First-principles data

We ran DLPNO-CCSD(T)/CBS//B3LYP-D4 plus ωB97M-V/SMD solvation on the aqueous cleavage of the Si-Si bond of SiH(OSiH3)2-SiH3 (a cluster model of silicon's native oxide) by F⁻ (3 further explicit waters, etchant at 1 mol/L, an alternative to the lowest path found, associative path) (remark: this method missed its lab check; rough, as a constrained structure stands in for a saddle) and found that its Gibbs energy barrier at 25 °C (largest rise from the reactants or any minimum reached first) is 67.3 kJ/mol.
We ran harmonic transition-state theory on RPBE//rev-vdW-DF2 on the elementary step AlH2* → AlH* + H* at the Al/Sc-terminated (111) surface of Al3Sc and found that its log10 of the forward rate constant in s⁻¹ (200 °C) is 9.1, its log10 of the forward rate constant in s⁻¹ (300 °C) is 9.8, its log10 of the forward rate constant in s⁻¹ (400 °C) is 10.3 and its log10 of the backward rate constant in s⁻¹ (300 °C, per site at unit coverages) is 8.8.
When Zr on Si's site next to a vacancy of O in α-quartz SiO2 (P3221) (charge +1, spin 1/2, about C1 symmetry, nucleus: O with 2 Si at 1.58 to 1.64 Å, 1.58 Å from the atom with the most spin) is calculated with r2SCAN on HSE06 geometries (remark: this charge is never the stable one; in a test radical the isotropic part was over 25% off the all-electron value), the isotropic ¹⁷O hyperfine coupling a is -40.5 MHz and the axial ¹⁷O hyperfine coupling b (A∥ = a + 2b) is -12.4 MHz.
When an O vacancy near the interface of amorphous HfO2 on amorphous In3GaZn2O8 (0.8 Å into the amorphous HfO2 from interface 1, total charge +2, reaction: H in the O vacancy + H on a nearby anion → the vacancy + H2) is calculated with HISS (remark: one path at one site in one model; may include a change elsewhere in the stack; the reactants have a lower arrangement; not checked against measurements), the forward barrier is 0.05 eV and the reaction energy (final less initial state) is -0.85 eV.
When polar orthorhombic HfO2 (space group 29) with cation-site Ba at 3.12% and compensating O vacancies on 1.56% of the O sublattice ((001) film at -2% biaxial strain, one quasi-random Hf31BaO63 cell, single domain, axis 1 the long one and 3 along the polarization as counted from fluorite) is calculated with DFT (r2SCAN) (remark: not checked against measurements), the elastic constant C11 is 442 GPa, the elastic constant C22 is 387 GPa, the elastic constant C33 is 410 GPa, the elastic constant C23 is 141 GPa, the elastic constant C13 is 133 GPa and the elastic constant C12 is 183 GPa.
When O on P's site in zinc-blende GaP (F-43m) (charge 0, spin 1/2, about C3v symmetry, nucleus: P with 4 Ga at 2.36 to 2.38 Å, 8.03 Å from the atom with the most spin, mean of 6 alike) is calculated with hybrid DFT (HSE06) (remark: the isotropic part lacks core polarization), the principal ³¹P hyperfine value (smallest in size) is 6.49 MHz, the principal ³¹P hyperfine value (middle in size) is 6.56 MHz and the principal ³¹P hyperfine value (largest in size) is 8.66 MHz.
When the gas-phase ion-pair formation e⁻ + Cu(NEtMe) → Cu⁻ + NEtMe⁺ (rearranged) + e⁻ is calculated with B2GP-PLYP-D3(BJ)//ωB97X-D3(BJ) (remark: not checked against measurements), the thermochemical threshold energy at 0 K is 6.07 eV.
We ran DFT (r2SCAN) on an O atom (bonded to 4 In; 3.21 Å from the defect) at an O vacancy (charge +2; the missing O was bonded to 2 In and 1 Zn; nearest metals Zn at 2.0 Å, In at 2.4 Å, In at 2.5 Å, In at 3.4 Å and In at 3.5 Å) in amorphous In-Ga-Zn oxide (In:Ga:Zn = 5:1:3) (remark: such values missed their lab check; a learned potential made the glass) and found that its quadrupole coupling C_Q of ¹⁷O is -2.67 MHz and its field-gradient asymmetry η is 0.40.
When hexagonal LiPt (P-6m2, No. 187) (r2SCAN structure) is calculated with HSE06 + Boltzmann transport with a constant mean free path (remark: the same calculation in r2SCAN missed its lab check; the mean Hall coefficient's sign depends on the scattering that is assumed; so anisotropic that a polycrystal's value can lie far from the mean), the ordinary weak-field Hall coefficient at 295 K (negative if electron-like) (field along a) is -1.60 ×10⁻¹⁰ m³/C, the ordinary weak-field Hall coefficient at 295 K (negative if electron-like) (field along c) is 1.16 ×10⁻¹⁰ m³/C and the ordinary weak-field Hall coefficient at 295 K (negative if electron-like) (averaged over directions) is -0.681 ×10⁻¹⁰ m³/C.
When cluster of 3 Pt atoms on Ag(111) (unreacted with the surface) is calculated with RPBE (remark: the same calculation in r2SCAN+rVV10 missed its lab check), the energy of the heaped or upright form less the flat-lying form is 0.96 eV.
We ran HSE06 (relaxed in HSE06) on substitutional Cl at the O site in low-density amorphous InGaZnO4 (ρ = 4.75 g/cm³) (mean over sites, Fermi level at the conduction band minimum, against ½Cl2 and ½O2) (remark: a learned potential made the glass; not checked against measurements; some of its traps are shallow in r2SCAN, and may ionise in a larger cell) and found that its formation energy (charge -1) is 1.66 eV.
We ran r2SCAN+rVV10//rev-vdW-DF2 on Ti(NH)Br3* → TiBr3* + NH* on N/Ti-terminated TiN(100) (remark: this method puts whole depositions too far uphill) and found that its reaction energy (each species adsorbed separately) is 1.97 eV.
We ran r2SCAN with semicore states on a Ga atom (bonded to 4 O at 1.79 to 1.86 Å) in amorphous indium gallium zinc oxide with an atomic ratio of In:Ga:Zn = 1:4:1 (defect-free, quenched sample 2) (remark: such values missed their lab check; a learned potential made the glass; the sign means little, as η is near 1) and found that its quadrupole coupling C_Q of ⁷¹Ga is -19.0 MHz.
When Sn at the Σ3 (112)[1-10] symmetric tilt grain boundary (coherent twin) in bcc Mo (substituting for Mo, 2.74 solute atoms per nm²) is calculated with PBEsol + Landauer transport (remark: the same calculation in r2SCAN missed its lab check on pure metals' clean boundaries; may not be converged), the specific resistance added to the clean boundary's is 0.199 fΩ m², the specific resistance is 0.847 fΩ m², the mean electron reflection probability is 51.2 % and the Landauer conductance per area is 0.6045 ×10¹⁵ S/m².
We ran B2GP-PLYP-D3(BJ)//ωB97X-D3(BJ) on the gas-phase dissociative electron attachment e⁻ + AuMe2(PMe3) → AuMe(PMe3) + CH3⁻ (remark: not checked against measurements) and found that its thermochemical threshold energy at 0 K is 0.20 eV.
When the hexagonal WAl5(0001) surface (P6322, No. 182) (outer planes as cut: Al3/Al2W/Al3/Al2W at depths of 0.0/2.2/4.4/6.6 Å) is calculated with r2SCAN+rVV10//rev-vdW-DF2 (remark: not checked against measurements), the surface energy (at mid-range chemical potentials) is 1.53 J/m².
We ran DD-r2SCAN on a vacancy of O in Si2N2O (Cmc21) (in its lowest form at each charge) (remark: not checked against measurements) and found that its transition level above valence band (0/-1) is 6.74 eV, its pressure coefficient of the transition level's height above the valence band (0/-1) is 24 meV/GPa and its pressure coefficient of the transition level's depth below the conduction band (0/-1) is 39 meV/GPa.
We ran hybrid DFT (HSE06) on near-interface oxygen vacancy in a-HfO2/a-InGa3Zn2O8 (3.4 Å into the amorphous HfO2 from interface 1, at a site bonded to 4 Hf) (remark: one site in one model; shallow levels aren't counted; a lower structure may be missing) and found that its stable charge across the gap of amorphous InGa3Zn2O8 is 2 e.
When tetrakis(dimethylamido)hafnium adsorbed on a full inhibitor layer of 3-hexyne (bound by hexyne → C6H9* + ½ H2; 3.2 per nm²), less one molecule per cell, on Ru (0001), bare (1.57 nm² cell) is calculated with r2SCAN+rVV10 (remark: not checked against measurements; a better pose may have been missed), the molecular adsorption energy (negative if bound) is -0.70 eV.
When an isolated system of one neutral helium atom and one neutral arsenic atom (lowest electronic state found, head-on collision, by centre-of-mass energy) is calculated with scalar-relativistic PBE0 (remark: not checked against measurements), the distance of closest approach (at 1000 eV) is 0.2316 Å and the distance of closest approach (at 3000 eV) is 0.1318 Å.
We ran ωB97M-V//ωB97X-D3(BJ) on the gas-phase dissociation SeF4⁺ → SeF3 + F⁺ (remark: not checked against measurements) and found that its dissociation energy at 0 K is 8.90 eV.
We ran DFT (r2SCAN) on the Ge_Ti-v_Ti associate in C54 TiSi2 (Fddd, No. 70) (in the lowest form on its migration path) (remark: a rival form or path lies close; not checked against measurements) and found that its relaxation volume is 1.0 Å³.
We ran r2SCAN-D4//ωB97X-D3(BJ) on the gas-phase dissociative electron attachment e⁻ + thd → (CH3)3CC(O)CHCO + tBu⁻ (parent molecule: the neutral radical of the 2,2,6,6-tetramethyl-3,5-heptanedionato ligand) (remark: not checked against measurements) and found that its thermochemical threshold energy at 0 K is 0.93 eV.
When rock-salt ScBi (Fm-3m, No. 225) (r2SCAN structure) is calculated with LAK (remark: without dispersion, so weakly bound layers or chains may lie too far apart), the ballistic conductance per area (across the (001) plane) is 0.149 ×10¹⁵ S/m², the ballistic conductance per area (across the (110) plane) is 0.153 ×10¹⁵ S/m² and the ballistic conductance per area (across the (111) plane) is 0.156 ×10¹⁵ S/m².
When Si-terminated fluorite NiSi2(111) with a flat, clean surface (cut with its top layer 1.55 Å above the next (Si) layer, primitive surface cell) is calculated with LAK + Boltzmann transport (remark: the same calculation in r2SCAN missed its lab check on pure metals), the diffuseness 1 - p of electron scattering (share of drift momentum lost, 0 if specular) is 0.521, the added resistivity times thickness per surface of a thick film is 16.31 μΩ cm nm, the diffuseness 1 - p of electron scattering (share of drift momentum lost, 0 if specular) (before relaxation) is 0.521 and the added resistivity times thickness per surface of a thick film (if it were fully diffuse) is 31.33 μΩ cm nm.
We ran DFT (PBEsol) on Ta30Si45N25 in the amorphous state (melt-quenched) (remark: a learned potential made the glass) and found that its density is 8.36 g/cm³.
We ran DFT (r2SCAN) on polar orthorhombic ZrO2 (space group 29) with cation-site Ba at 3.12% and compensating O vacancies on 1.56% of the O sublattice ((111) film at -1% biaxial strain, one quasi-random Zr31BaO63 cell) (remark: not checked against measurements) and found that its calculated band gap (counting any defect levels) is 4.22 eV.
We ran r2SCAN+rVV10 on the reaction SiF4(g) → SiF3* + F* (dissociative adsorption) at the two atoms of one dimer (bare Si and bare Si) on otherwise Cl-covered Si(001)-2×1 (2.36 nm² cell) (remark: so low a frequency is only rough) and found that its lower bound on the transition state's imaginary frequency is 108 cm-1.
We ran DFT (PBEsol) on the Σ9 (114)[1-10] symmetric tilt grain boundary in bcc W (pulled along its normal at 0 K with the lateral lattice held, 34-site bicrystal 4.5 Å across at its narrowest with boundaries 13 Å apart, 520 eV cutoff, strain counted from the clean bicrystal's length, tension positive) (remark: not fully relaxed) and found that its normal stress (at 15% strain) is 23.1 GPa.
We ran RPBE//PBE0-D3(BJ) on the gas-phase reaction ScCp3 → ScCp2 + Cp (remark: not checked against measurements) and found that its reaction enthalpy at 298 K is 214.7 kJ/mol.
When the aqueous cleavage of the Ge-Sn bond of Ge(OH)3-SnH3 (a cluster model of GeSn) by HF (3 further explicit waters, etchant at 1 mol/L, an alternative to the lowest path found, associative path) is calculated with ωB97M-V/SMD//B3LYP-D4 (remark: this method missed its lab check; the vibrations don't confirm a saddle), the Gibbs energy barrier at 25 °C (largest rise from the reactants or any minimum reached first) is 149.5 kJ/mol.
When the point defect Re_i in tetragonal Re2Al (I4/mmm, No. 139) is calculated with r2SCAN + defect scattering theory (remark: not checked against measurements; a host atom left its site as it relaxed), the residual resistivity in the dilute limit (averaged over directions) is 40.8 μΩ cm per at.%, the residual resistivity in the dilute limit (along a) is 35.1 μΩ cm per at.% and the residual resistivity in the dilute limit (along c) is 52.3 μΩ cm per at.%.